First-principles data

| formula | space group | case | functional | result |
|---|---|---|---|---|
| CdInAlO4 | R3m | +1% uniaxial strain along [11-20] | PBEsol+D3 | computed band gap 0.96 eV |
| RuCoNiSi$_6$ | P3m1 | - | PET-OMat-S (machine-learned potential) | bulk modulus 151 GPa |